Relaxed structures from a DFT study of interstitial O near the interface of Al2O3 on Si(001)

They can include metastable forms and reference structures, such as a clean host or a free molecule. Learned potentials proposed many of the starting structures, and made any amorphous part.

A periodic cell (Al54H4O94Si104), relaxed in r2SCAN:
256
Lattice="10.8885 0 0 0 10.8885 0 0.0498 0.3116 31.9149" pbc="T T T"
O 1.488 4.282 0.016
O 4.02 7.1 0.134
Si 8.643 2.839 0.374
Si 0.322 5.392 0.494
Si 5.093 5.925 0.549
Si 5.948 10.416 0.488
Si 10.707 0.491 0.647
Si 7.694 8.774 0.638
Si 2.563 3.204 0.7
Si 3.051 8.284 0.736
O 8.033 1.957 1.56
Si 1.39 7.027 1.814
Si 9.674 4.329 1.858
Si 6.778 6.983 1.855
Si 9.428 9.759 1.871
Si 6.658 1.185 2.023
Si 1.422 1.565 1.963
Si 4.074 4.353 2.006
Si 4.298 9.68 2.048
Si 5.393 2.816 3.223
Si 8.174 5.59 3.16
Si 10.859 8.339 3.153
Si 2.798 0.148 3.256
Si 10.836 2.85 3.301
Si 2.647 5.652 3.321
Si 5.488 8.228 3.405
Si 8.069 10.877 3.468
Si 6.82 4.189 4.54
Si 9.52 6.952 4.567
Si 1.361 9.665 4.557
Si 4.074 1.511 4.669
Si 9.473 1.475 4.652
Si 1.328 4.216 4.65
Si 4.046 6.927 4.695
Si 6.801 9.523 4.828
Si 5.433 0.126 6.035
Si 10.893 0.123 5.954
Si 2.699 2.859 6.012
Si 8.147 2.868 5.987
Si 5.454 5.532 5.956
Si 10.867 5.595 5.976
Si 2.695 8.323 5.991
Si 8.213 8.208 6.086
Si 4.093 4.205 7.341
Si 9.514 4.225 7.348
Si 1.342 1.476 7.355
Si 6.809 1.499 7.371
Si 1.354 6.946 7.351
Si 6.799 6.863 7.382
Si 4.053 9.657 7.375
Si 9.568 9.651 7.355
Si 2.697 0.12 8.73
Si 8.196 0.125 8.706
Si 10.869 2.845 8.706
Si 5.436 2.86 8.715
Si 8.167 5.545 8.748
Si 2.74 5.575 8.692
Si 0.017 8.307 8.725
Si 5.439 8.278 8.706
Si 4.077 1.487 10.049
Si 1.364 4.211 10.039
Si 9.529 1.483 10.107
Si 6.809 4.19 10.098
Si 4.096 6.915 10.087
Si 9.528 6.959 10.063
Si 1.353 9.65 10.117
Si 6.827 9.644 10.05
Si 5.484 0.155 11.376
Si 2.708 2.83 11.395
Si 10.898 5.596 11.383
Si 2.726 8.27 11.44
Si 10.88 0.118 11.493
Si 8.14 2.825 11.467
Si 5.501 5.588 11.459
Si 8.176 8.3 11.45
Si 4.126 4.153 12.705
Si 9.508 4.269 12.722
Si 4.15 9.664 12.688
Si 1.373 1.499 12.821
Si 1.346 6.911 12.8
Si 6.795 1.452 12.857
Si 6.872 6.945 12.868
Si 9.486 9.658 12.869
Si 2.793 5.499 14.02
Si 10.817 2.924 14.069
Si 5.5 8.404 14.115
Si 2.824 10.97 14.074
Si 5.416 2.839 14.177
Si 8.244 5.552 14.242
Si 10.846 8.256 14.187
Si 8.121 11.01 14.297
Si 4.12 6.955 15.268
Si 1.417 4.173 15.377
Si 1.403 9.659 15.387
Si 9.474 1.64 15.532
Si 6.793 4.176 15.543
Si 4.077 1.446 15.569
Si 9.57 6.919 15.705
Si 6.739 9.657 15.738
Si 0.433 0.592 16.439
Si 2.143 2.266 16.579
Si 2.651 8.126 16.627
Si 5.654 5.884 16.655
Si 0.5 5.79 16.772
Si 7.934 2.72 17.043
Si 7.945 8.074 17.047
Si 5.575 0.414 17.108
O 1.554 7.005 17.186
O 6.826 6.871 17.316
O 6.95 1.372 17.517
H 4.845 5.346 17.765
O 3.596 8.714 17.786
H 0.12 0.308 17.867
O 2.216 2.348 18.241
O 0.427 5.02 18.216
O 8.501 8.738 18.408
O 8.271 3.353 18.467
O 5.186 0.365 18.747
Al 1.095 3.626 19.249
Al 1.631 0.854 19.291
O 1.536 10.029 19.268
Al 7.028 0.89 19.412
Al 3.754 8.281 19.448
O 8.792 0.617 19.597
O 2.543 4.679 19.559
O 5.458 7.642 19.575
O 0.359 2.057 19.676
Al 1.196 6.053 19.737
O 5.473 4.706 19.815
O 7.955 5.634 19.846
Al 8.661 9.644 19.933
Al 6.293 6.183 19.992
O 2.278 7.478 20
Al 7.628 3.796 20.137
O 10.721 7.211 20.079
O 6.593 2.299 20.317
Al 0.886 8.786 20.343
O 6.92 10.174 20.33
Al 4.449 0.201 20.433
O 2.908 1.051 20.517
Al 3.945 4.436 20.549
Al 9.842 1.616 20.619
O 0.342 4.681 20.588
Al 9.15 6.65 20.69
O 4.3 9.393 20.719
O 10.201 9.641 20.787
Al 6.047 8.705 20.981
O 9.086 3.152 21.145
O 8.114 8.125 21.085
O 4.164 3.048 21.612
O 6.133 6.654 21.752
O 5.241 0.74 21.935
O 10.637 0.946 22.031
O 6.953 4.075 22.044
O 3.442 5.509 21.976
Al 2.854 1.914 22.061
Al 5.876 2.51 22.061
Al 10.466 4.456 22.141
O 1.412 9.228 22.094
O 9.116 5.708 22.219
O 1.564 3.116 22.382
Al 10.677 10.051 22.501
Al 4.683 6.483 22.726
O 6.254 9.148 22.743
O 7.397 1.682 22.896
Al 8.245 8.462 22.884
Al 6.701 10.942 22.903
Al 8.355 3.134 22.957
Al 2.211 4.656 22.955
O 0.757 5.617 23.051
Al 7.258 5.594 23.084
O 10.035 8.322 23.163
O 8.389 10.234 23.246
O 2.214 0.888 23.325
O 4.019 7.978 23.252
O 10.1 3.184 23.43
Al 2.469 8.792 23.389
Al 0.462 1.823 23.495
Al 0.06 7.014 23.931
O 7.695 7.163 23.948
O 5.33 2.746 23.954
O 5.526 5.59 23.958
O 10.791 10.836 24.233
O 7.987 4.367 24.296
Al 5.023 9.188 24.273
O 3.039 4.147 24.406
O 5.774 10.841 24.5
O 1.508 7.862 24.552
Al 4.798 4.226 24.689
O 3.242 9.763 24.726
Al 9.178 10.5 24.829
Al 2.187 0.463 25.079
Al 5.118 1.44 25.081
O 1.08 2.079 25.277
O 10.287 6.19 25.339
Al 8.91 5.088 25.575
Al 7.447 7.698 25.636
O 5.759 8.302 25.637
O 3.488 1.594 25.684
O 8.605 9.062 25.693
Al 2.356 3.183 25.83
O 8.597 0.622 26.181
Al 2.063 8.471 26.168
O 7.76 6.117 26.437
O 1.484 10.249 26.426
O 5.923 2.044 26.548
O 4.549 4.375 26.466
O 1.898 4.939 26.52
O 3.523 7.459 26.739
O 9.927 4.251 26.781
Al 0.334 5.778 26.883
Al 3.438 5.727 27.038
O 0.854 7.553 27.146
Al 7.397 1.393 27.168
Al 5.232 8.133 27.406
Al 8.277 9.78 27.356
O 2.782 2.922 27.708
Al 4.777 2.901 27.659
O 7.295 8.319 27.671
Al 0.463 10.882 27.735
Al 9.728 3.003 27.955
O 9.988 9.75 27.953
O 8.015 2.683 28.145
Al 7.662 6.621 28.162
O 7.098 10.917 28.22
O 10.677 1.549 28.305
O 5.707 6.577 28.271
O 4.717 9.46 28.345
O 9.491 6.917 28.498
Al 10.704 8.156 28.454
O 0.581 5.275 28.652
O 4.485 1.389 28.751
Al 1.958 4.226 28.848
O 3.369 5.305 28.82
Al 2.758 1.569 28.924
O 5.653 3.811 28.94
O 1.849 10.97 28.929
Al 5.486 10.778 29.103
O 8.012 5.263 29.286
Al 5.044 5.43 29.414
Al 7.338 3.673 29.493
O 9.976 3.559 29.628
Al 9.877 5.447 29.583
O 1.714 2.724 29.872
O 0.646 8.586 29.852
Al 10.927 2.106 30.136
Al 1.45 9.957 30.369
O 5.663 10.917 30.833
O 0.412 0.419 31.01
O 5.519 5.565 31.049
O 7.618 3.188 31.113
O 10.346 6.05 31.139
H 8.142 8.687 31.168
O 2.654 9.647 31.516
H 3.439 2.87 31.558
O 9.974 2.134 31.775

A periodic cell (Al54H4O94Si104), relaxed in r2SCAN:
256
Lattice="10.8885 0 0 0 10.8885 0 0.0498 0.3116 31.9149" pbc="T T T"
O 1.438 4.244 0.052
O 3.991 7.041 0.124
Si 0.26 5.336 0.533
Si 5.757 10.214 0.548
Si 10.605 0.517 0.587
O 7.38 1.568 0.57
Si 5.076 5.884 0.565
Si 2.517 3.174 0.725
Si 2.963 8.18 0.721
Si 7.621 8.727 0.667
O 8.478 3.836 0.801
Si 1.314 6.979 1.822
Si 9.384 9.772 1.827
Si 6.539 1.111 1.899
Si 9.57 4.358 1.938
Si 6.748 6.947 1.897
Si 1.326 1.558 1.951
Si 4.041 4.334 2.012
Si 4.126 9.559 2.079
Si 10.831 8.372 3.139
Si 2.733 0.158 3.243
Si 5.433 2.829 3.174
Si 10.786 2.858 3.309
Si 2.633 5.665 3.322
Si 8.166 5.653 3.273
Si 8.098 0.137 3.367
Si 5.468 8.239 3.416
Si 4.067 1.536 4.615
Si 1.292 4.25 4.638
Si 6.799 4.206 4.564
Si 9.51 7.033 4.613
Si 1.329 9.681 4.565
Si 9.474 1.501 4.688
Si 4.03 6.939 4.709
Si 6.802 9.634 4.737
Si 10.877 0.134 5.975
Si 5.412 0.162 6.004
Si 2.685 2.881 5.976
Si 8.127 2.89 6.005
Si 5.428 5.545 5.971
Si 10.85 5.634 5.984
Si 2.673 8.34 5.992
Si 8.175 8.31 6.065
Si 1.341 1.501 7.343
Si 4.064 4.218 7.34
Si 9.5 4.255 7.349
Si 6.782 1.518 7.371
Si 6.783 6.915 7.355
Si 1.341 6.968 7.362
Si 4.044 9.682 7.357
Si 9.543 9.688 7.377
Si 2.693 0.144 8.719
Si 8.173 0.157 8.718
Si 5.415 2.881 8.714
Si 10.863 2.87 8.698
Si 2.724 5.593 8.697
Si 8.151 5.589 8.731
Si 5.423 8.305 8.698
Si 10.886 8.329 8.729
Si 1.351 4.23 10.044
Si 4.066 1.505 10.05
Si 9.519 1.513 10.105
Si 6.795 4.223 10.081
Si 4.085 6.937 10.083
Si 9.515 6.98 10.066
Si 1.344 9.675 10.108
Si 6.812 9.663 10.054
Si 5.472 0.174 11.379
Si 2.697 2.847 11.396
Si 10.885 5.614 11.384
Si 2.714 8.292 11.434
Si 10.871 0.14 11.488
Si 8.129 2.858 11.457
Si 5.491 5.61 11.455
Si 8.164 8.319 11.452
Si 4.12 4.17 12.702
Si 9.497 4.288 12.724
Si 4.14 9.68 12.687
Si 1.365 1.515 12.821
Si 6.79 1.475 12.85
Si 1.339 6.93 12.796
Si 6.864 6.961 12.869
Si 9.48 9.675 12.865
Si 2.786 5.515 14.015
Si 10.809 2.939 14.067
Si 5.492 8.419 14.114
Si 2.816 10.984 14.074
Si 5.411 2.856 14.175
Si 8.235 5.568 14.245
Si 10.841 8.272 14.185
Si 8.115 0.141 14.289
Si 4.115 6.966 15.267
Si 1.414 4.184 15.373
Si 1.401 9.67 15.39
Si 9.472 1.652 15.528
Si 6.788 4.188 15.548
Si 4.076 1.458 15.567
Si 9.57 6.929 15.704
Si 6.738 9.669 15.73
Si 0.429 0.604 16.437
Si 2.141 2.275 16.575
Si 2.65 8.134 16.629
Si 5.651 5.898 16.656
Si 0.501 5.798 16.773
Si 7.934 2.727 17.041
Si 7.948 8.085 17.04
Si 5.578 0.421 17.104
O 1.552 7.014 17.188
O 6.825 6.886 17.309
O 6.954 1.376 17.514
H 4.843 5.369 17.772
O 3.601 8.714 17.788
H 0.117 0.321 17.866
O 2.217 2.349 18.237
O 0.438 5.021 18.216
O 8.506 8.745 18.402
O 8.278 3.35 18.467
O 5.194 0.362 18.744
Al 1.101 3.622 19.249
Al 1.639 0.851 19.288
O 1.538 10.026 19.264
Al 7.038 0.885 19.407
Al 3.762 8.274 19.448
O 8.801 0.612 19.595
O 2.55 4.672 19.564
O 5.464 7.631 19.58
O 0.37 2.052 19.684
Al 1.204 6.048 19.738
O 5.479 4.696 19.815
O 7.961 5.626 19.844
Al 8.67 9.64 19.93
Al 6.3 6.173 19.996
O 2.286 7.473 20
Al 7.637 3.787 20.138
O 10.729 7.206 20.076
O 6.601 2.291 20.317
Al 0.893 8.781 20.34
O 6.928 10.169 20.327
Al 4.461 11.086 20.43
O 2.919 1.046 20.511
Al 9.851 1.607 20.621
Al 3.953 4.426 20.553
O 0.346 4.676 20.587
Al 9.158 6.641 20.686
O 4.309 9.39 20.716
O 10.208 9.636 20.787
Al 6.056 8.701 20.977
O 9.095 3.143 21.145
O 8.123 8.117 21.079
O 4.175 3.038 21.616
O 6.147 6.636 21.755
O 5.251 0.73 21.937
O 10.64 0.937 22.038
O 6.963 4.063 22.045
O 3.453 5.496 21.982
Al 2.863 1.903 22.059
Al 5.886 2.499 22.063
Al 10.477 4.451 22.141
O 1.422 9.216 22.092
O 9.126 5.7 22.216
O 1.579 3.109 22.388
Al 10.687 10.041 22.502
Al 4.698 6.468 22.729
O 6.266 9.136 22.739
O 7.41 1.67 22.894
Al 8.255 8.449 22.88
Al 6.714 10.93 22.904
Al 8.367 3.123 22.955
Al 2.225 4.647 22.966
O 0.77 5.608 23.051
Al 7.271 5.582 23.081
O 4.035 7.964 23.247
O 10.046 8.312 23.16
O 8.399 10.219 23.249
O 2.214 0.875 23.316
O 10.112 3.178 23.428
Al 2.484 8.778 23.382
Al 0.472 1.817 23.494
Al 0.076 7.009 23.928
O 7.708 7.149 23.945
O 5.344 2.733 23.96
O 5.54 5.577 23.962
O 10.804 10.816 24.239
O 8.004 4.358 24.294
Al 5.037 9.173 24.271
O 3.053 4.145 24.424
O 5.788 10.825 24.499
O 1.529 7.847 24.55
Al 4.818 4.213 24.698
O 3.257 9.75 24.716
Al 9.192 10.466 24.833
Al 2.19 0.441 25.068
Al 5.125 1.42 25.078
O 1.087 2.068 25.277
O 10.308 6.192 25.338
Al 8.934 5.085 25.566
Al 7.458 7.678 25.634
O 5.772 8.285 25.635
O 3.491 1.57 25.662
O 8.624 9.028 25.698
Al 2.38 3.151 25.832
O 8.586 0.576 26.183
Al 2.085 8.453 26.168
O 7.777 6.101 26.438
O 1.506 10.229 26.424
O 4.589 4.357 26.476
O 5.917 2.002 26.558
O 1.93 4.909 26.57
O 3.544 7.439 26.743
O 9.974 4.25 26.754
Al 0.358 5.771 26.884
Al 3.488 5.709 27.054
O 0.87 7.545 27.147
Al 7.397 1.36 27.17
Al 5.255 8.119 27.412
Al 8.284 9.764 27.358
O 2.824 2.887 27.698
Al 4.805 2.88 27.68
O 7.298 8.303 27.674
Al 0.485 10.859 27.73
Al 9.76 2.984 27.899
O 9.999 9.739 27.94
O 8.048 2.683 28.071
Al 7.671 6.601 28.165
O 10.699 1.534 28.274
O 5.722 6.552 28.281
O 4.731 9.447 28.342
O 7.114 10.906 28.259
Al 10.707 8.144 28.447
O 9.493 6.906 28.498
O 0.601 5.293 28.662
O 4.506 1.372 28.786
Al 1.976 4.223 28.799
O 3.413 5.268 28.83
Al 2.777 1.554 28.932
O 1.863 10.956 28.933
O 5.706 3.773 28.956
Al 5.489 10.748 29.142
O 8.023 5.241 29.296
Al 5.089 5.39 29.433
Al 7.412 3.614 29.487
O 9.999 3.554 29.569
Al 9.892 5.442 29.583
O 1.723 2.729 29.844
O 0.616 8.591 29.856
Al 0.054 2.103 30.096
Al 1.437 9.952 30.373
O 5.584 10.831 30.885
O 0.422 0.443 30.996
O 5.549 5.513 31.078
O 10.324 6.011 31.157
H 8.062 8.655 31.19
O 2.624 9.584 31.517
H 3.39 2.827 31.587
O 9.838 2.107 31.654
Si 8.297 2.938 31.669

A periodic cell (Al54H4O94Si104), relaxed in r2SCAN:
256
Lattice="10.8885 0 0 0 10.8885 0 0.0498 0.3116 31.9149" pbc="T T T"
O 1.518 4.291 0.014
O 4.078 7.11 0.11
Si 8.172 2.362 0.288
Si 0.337 5.376 0.515
Si 5.127 5.912 0.53
Si 5.98 10.391 0.488
Si 7.741 8.761 0.637
Si 10.683 0.436 0.669
Si 2.59 3.203 0.681
Si 3.082 8.277 0.705
O 8.572 3.836 0.803
Si 6.835 1.294 1.83
Si 1.437 7.02 1.803
Si 6.823 6.976 1.847
Si 1.422 1.574 1.928
Si 9.661 4.388 1.941
Si 9.499 9.697 1.881
Si 4.119 4.349 1.986
Si 4.31 9.687 2.01
Si 5.543 2.859 3.141
Si 2.846 0.191 3.218
Si 8.245 5.695 3.25
Si 0.059 8.343 3.174
Si 8.215 0.147 3.334
Si 10.88 2.875 3.292
Si 2.722 5.679 3.305
Si 5.55 8.279 3.369
Si 6.884 4.243 4.542
Si 1.434 9.709 4.548
Si 4.167 1.572 4.588
Si 1.372 4.274 4.624
Si 9.59 7.038 4.623
Si 9.567 1.52 4.671
Si 4.116 6.974 4.675
Si 6.883 9.667 4.702
Si 5.505 5.578 5.947
Si 0.077 0.153 5.959
Si 5.491 0.185 5.982
Si 2.772 2.907 5.952
Si 8.205 2.91 5.98
Si 0.035 5.639 5.984
Si 8.252 8.344 6.043
Si 2.759 8.36 5.977
Si 1.422 1.527 7.324
Si 4.137 4.251 7.32
Si 9.569 4.266 7.342
Si 6.857 6.946 7.335
Si 1.413 6.991 7.345
Si 4.121 9.707 7.341
Si 6.855 1.542 7.351
Si 9.619 9.713 7.36
Si 2.76 0.163 8.704
Si 8.241 0.179 8.7
Si 0.044 2.884 8.686
Si 5.48 2.904 8.693
Si 2.789 5.615 8.683
Si 8.215 5.61 8.714
Si 0.063 8.347 8.713
Si 5.491 8.326 8.684
Si 4.127 1.529 10.034
Si 1.412 4.251 10.03
Si 6.874 9.686 10.038
Si 9.58 1.532 10.093
Si 6.852 4.247 10.065
Si 4.145 6.961 10.069
Si 9.574 7 10.051
Si 1.404 9.696 10.093
Si 5.526 0.193 11.363
Si 2.75 2.864 11.385
Si 8.18 2.877 11.442
Si 0.049 5.629 11.37
Si 5.541 5.626 11.442
Si 2.767 8.311 11.422
Si 8.216 8.335 11.438
Si 0.034 0.155 11.475
Si 4.167 4.19 12.694
Si 9.544 4.307 12.711
Si 4.188 9.702 12.674
Si 1.408 1.533 12.808
Si 6.834 1.496 12.837
Si 1.385 6.947 12.782
Si 6.908 6.978 12.855
Si 9.525 9.694 12.852
Si 2.824 5.529 14.007
Si 10.843 2.952 14.058
Si 5.53 8.431 14.102
Si 2.856 11.002 14.062
Si 5.45 2.871 14.168
Si 8.273 5.581 14.232
Si 10.878 8.285 14.169
Si 8.151 0.156 14.278
Si 4.149 6.982 15.259
Si 1.445 4.199 15.364
Si 1.437 9.683 15.37
Si 9.497 1.667 15.523
Si 6.827 4.201 15.541
Si 4.1 1.48 15.562
Si 9.598 6.949 15.688
Si 6.766 9.688 15.72
Si 0.459 0.613 16.414
Si 2.158 2.29 16.572
Si 5.682 5.91 16.646
Si 2.671 8.144 16.618
Si 0.518 5.81 16.757
Si 7.951 2.729 17.047
Si 7.971 8.102 17.03
Si 5.587 0.431 17.096
O 1.572 7.021 17.163
O 6.848 6.907 17.292
O 6.96 1.384 17.512
H 0.145 0.324 17.843
H 4.882 5.371 17.763
O 3.599 8.723 17.795
O 2.19 2.355 18.236
O 0.429 5.036 18.199
O 8.518 8.751 18.399
O 8.287 3.345 18.478
O 5.186 0.37 18.733
Al 1.056 3.622 19.246
Al 1.608 0.846 19.279
O 1.498 10.021 19.27
Al 7.018 0.879 19.41
Al 3.738 8.259 19.451
O 8.78 0.605 19.601
O 2.499 4.666 19.587
O 5.439 7.612 19.592
O 0.34 2.045 19.683
Al 1.163 6.045 19.744
O 5.426 4.69 19.817
O 7.924 5.61 19.856
Al 8.647 9.631 19.936
Al 6.262 6.152 20.027
O 2.253 7.467 19.995
Al 7.626 3.773 20.147
O 10.693 7.204 20.087
O 6.58 2.288 20.315
Al 0.862 8.775 20.348
O 6.906 10.157 20.316
Al 4.432 11.083 20.421
O 2.887 1.038 20.506
Al 9.827 1.595 20.629
Al 3.909 4.419 20.562
O 0.271 4.678 20.566
Al 9.125 6.626 20.7
O 4.284 9.387 20.704
O 10.176 9.625 20.8
Al 6.029 8.701 20.972
O 8.083 8.102 21.085
O 9.069 3.128 21.162
O 4.134 3.025 21.615
O 6.109 6.612 21.779
O 5.229 0.718 21.924
O 10.603 0.923 22.049
Al 2.807 1.907 22.049
O 3.41 5.489 21.99
Al 5.849 2.486 22.063
O 6.927 4.047 22.052
Al 10.434 4.429 22.137
O 1.385 9.198 22.107
O 9.082 5.684 22.23
O 1.514 3.115 22.352
Al 10.65 10.022 22.512
Al 4.654 6.455 22.746
O 6.224 9.123 22.74
O 7.369 1.658 22.906
Al 8.203 8.429 22.892
Al 6.674 10.919 22.915
Al 8.326 3.108 22.972
Al 2.17 4.64 22.957
O 0.719 5.602 23.045
Al 7.222 5.563 23.098
O 9.997 8.292 23.172
O 2.172 0.902 23.329
O 3.983 7.948 23.266
O 8.358 10.202 23.257
O 10.071 3.168 23.444
Al 2.43 8.756 23.411
Al 0.428 1.81 23.502
Al 10.903 6.982 23.944
O 5.278 2.708 23.954
O 5.483 5.55 23.978
O 7.654 7.131 23.964
O 10.778 10.784 24.244
O 7.949 4.335 24.309
Al 4.982 9.163 24.278
O 2.981 4.105 24.403
O 5.736 10.811 24.501
O 1.465 7.83 24.578
Al 4.739 4.185 24.69
O 3.206 9.763 24.703
Al 9.161 10.44 24.835
Al 2.126 0.428 25.079
Al 5.048 1.399 25.074
O 1.022 2.049 25.291
O 10.244 6.159 25.351
Al 8.872 5.052 25.589
O 5.713 8.27 25.646
O 3.426 1.566 25.703
Al 7.404 7.656 25.659
O 8.574 9.01 25.707
Al 2.299 3.157 25.844
O 8.57 0.568 26.169
Al 1.986 8.413 26.211
O 1.434 10.196 26.436
O 5.852 1.983 26.544
O 4.468 4.323 26.464
O 1.845 4.911 26.52
O 7.725 6.074 26.464
O 9.909 4.22 26.784
O 3.464 7.423 26.761
Al 0.281 5.72 26.903
Al 7.353 1.35 27.12
Al 3.38 5.686 27.056
O 0.784 7.496 27.195
Al 5.185 8.1 27.416
Al 8.233 9.739 27.364
Al 4.696 2.837 27.645
O 2.707 2.887 27.738
O 7.253 8.274 27.681
Al 0.408 10.833 27.743
O 7.975 2.689 28.013
Al 9.696 2.967 27.954
O 9.937 9.698 27.977
Al 7.609 6.57 28.194
O 7.06 10.895 28.205
O 10.615 1.498 28.32
O 5.654 6.538 28.278
O 4.684 9.43 28.355
Al 10.635 8.103 28.509
O 9.416 6.868 28.581
O 0.504 5.196 28.679
O 4.419 1.346 28.77
O 3.307 5.271 28.844
O 5.578 3.775 28.888
Al 1.902 4.182 28.903
O 1.794 10.925 28.93
Al 2.691 1.53 28.95
Al 5.456 10.751 29.11
O 7.939 5.182 29.324
Al 7.26 3.574 29.4
Al 4.997 5.38 29.413
Al 9.803 5.377 29.645
O 9.877 3.48 29.665
O 1.631 2.673 29.909
O 0.583 8.558 29.898
Al 10.833 2.043 30.16
Al 1.414 9.927 30.376
O 7.396 2.682 30.847
O 5.672 10.854 30.837
O 0.393 0.409 31.027
O 5.515 5.514 31.039
O 10.346 6.006 31.167
H 8.215 8.691 31.171
H 3.459 2.885 31.522
O 2.656 9.627 31.484
O 9.747 1.95 31.855
